{"compound": "Sn₂SrGe₂", "system": "(11-20) surface slab, thickness ≈ 10 Å, indices referred to the ordered cell, Pb substituted for the outermost Sn", "method": "r²SCAN", "work function [eV]": 3.7}
{"compound": "Cd₃Mg₂S₄Te", "space_group": "R3m", "system": "(11-20) surface, 4.2 Å thick", "method": "HSE", "ionisation energy [eV]": 6.6}
{"compound": "In₈Hf₅Y", "space_group": "Cm", "system": "intermediate pair", "method": "GGA-PBEsol", "remark": "doubtful: the result may have an error that comes from the set-up or the analysis", "E_int of the pair (< 0 for attraction) [eV]": -0.184}
{"compound": "SnHf₂S₄Se₂", "space_group": "Cm", "system": "2D sheet, 1L", "method": "rev-vdW-DF2", "effective mass of electrons [mₑ]": 0.51}
{"compound": "Pt9Sn2Bi", "space_group": "P4/mmm", "system": "neutral Sn-on-Pt antisite (site 3 of 4), 24-atom cell, from the pure elements", "method": "HSE", "remark": "doubtful: it includes the strain energy of another functional's geometry", "ΔE_f [eV]": 2.2}
{"compound": "Ag₂GeTe₃", "space_group": "Imm2", "system": "(0 1 0) surface, 13.1 Å thick", "method": "optB88-vdW", "remark": "doubtful: it includes the strain energy of another functional's geometry", "specific surface energy [J/m^2]": 0.3}
{"compound": "HfZr2Ag", "system": "(110) film, about 9 Å thick, with Sc for the outermost Zr", "method": "GGA-PBEsol", "⟨d_NN⟩ [Å]": 2.917, "thickness d from the bottommost to the topmost atom [Å]": 6.621, "separation between a replacement atom and the closest atom in the rest of the thin film [Å]": 2.915}
{"compound": "IrV₂Ti", "space_group": "Ama2", "system": "(1 1 0) surface, 7.8 Å thick", "method": "r²SCAN", "work function [eV]": 4.1}
{"compound": "PtNi", "system": "(001) surface slab, roughly 8 angstroms thick", "method": "GAM", "electronic density of states near the Fermi level (within about 0.2 eV) [states/eV per atom]": 1.550, "spin polarisation of the electronic states near the Fermi level [%]": -75.17, "maximum spin magnetic moment on a single atom [Bohr magnetons]": 0.878}
{"compound": "Sn₂Ti₆O", "space_group": "P-3m1", "system": "(0001) surface, 18.9 Å thick", "method": "DFT-LDA", "electronic density of states near the Fermi level (within about 0.2 eV) [states/eV per atom]": 1.195}
{"compound": "CuWTi₂", "space_group": "P4/mmm", "system": "(1 1 0) surface, 4.5 Å thick", "method": "GGA-PBEsol", "work function [eV]": 4.3}
{"compound": "CuPd₅Mn₂", "space_group": "I4/mmm", "system": "cobalt atom occupying a copper lattice site, on 1 of 4 sublattice sites", "method": "HISS", "electronic density of states near the Fermi level (within about 0.4 eV) [states/eV per atom]": 0.292, "spin polarisation of the electronic states near the Fermi level [%]": -16.04, "net spin magnetization integrated over the cell [Bohr magnetons]": 41.38, "maximum spin magnetic moment on a single atom [Bohr magnetons]": 4.567}
{"compound": "KFeFCl2", "space_group": "P4/mmm", "method": "PBEsol+DMFT", "long-time d-shell moment in the paramagnet (maximum over sites) [Bohr magnetons]": 3.874, "largest equal-time local magnetic moment of any d shell [Bohr magnetons]": 3.890}
{"compound": "Co₂NbScSb₂", "space_group": "Pmn2₁", "system": "(1 1 0) surface, 11.3 Å thick", "method": "rVV10", "ionisation energy [eV]": 4.2}
{"compound": "GaCo₂Ge", "space_group": "Fm-3m", "method": "SevenNet-0 (machine-learned potential)", "lowest zone-center optical phonon frequency (negative if imaginary) [cm^-1]": 111.7}
{"compound": "SnLa₂CaN", "space_group": "P2/m", "system": "carbon atom occupying a nitrogen lattice site, on 1 of 6 sublattice sites", "method": "r2SCAN+D3(BJ)-ATM", "ΔE_sub [eV]": 2.7}
{"compound": "RhLaNP", "space_group": "P4/nmm", "system": "(1 0 0) surface, 5.8 Å thick", "method": "mBEEF", "work function [eV]": 3.1}
{"compound": "CoPdGe4", "space_group": "R-3m", "system": "Ga substituting for Co, 1 in 4", "method": "r2SCAN+rVV10", "electronic density of states near the Fermi level (within about 0.4 eV) [states/eV per atom]": 0.363}
{"compound": "Al₃Au₈La₃", "space_group": "P-1", "system": "neutral gold monovacancy (site 4 of 4), pure-element reservoirs, 28-atom supercell", "method": "SOGGA", "remark": "doubtful: it includes the strain energy of another functional's geometry", "ΔE_f [eV]": 1.8}
{"compound": "AlMoWTi", "space_group": "F-43m", "system": "(1 1 0) surface, 6.6 Å thick", "method": "HSE", "electronic density of states near the Fermi level (within about 0.2 eV) [states/eV per atom]": 0.486}
{"compound": "FeRuLaP₂", "space_group": "I-4m2", "system": "(1 0 0) surface, 5.9 Å thick", "method": "HISS", "remark": "doubtful: it includes the strain energy of another functional's geometry", "specific surface energy [J/m^2]": 1.9}
{"compound": "In₂MgSr₃", "system": "(110) surface slab, approximately 9 Å thick, with Cd on the outermost In sites", "method": "SOGGA", "remark": "doubtful", "electronic density of states near the Fermi level (within about 0.2 eV) [states/eV per atom]": 0.918}
{"compound": "V₅TiS₆", "space_group": "P-31m", "method": "vdW-DF2", "remark": "doubtful: the cell and its end members may not have kept one structure", "ΔH_mix relative to TiS (P63/mmc) and VS (P63/mmc) [meV/atom]": 0.846}
{"compound": "CuCa₄", "space_group": "Pm-3m", "system": "palladium atom occupying a copper lattice site, on 1 of 8 sublattice sites", "method": "GGA-PBEsol", "remark": "doubtful", "ΔE_sub [eV]": -1.5}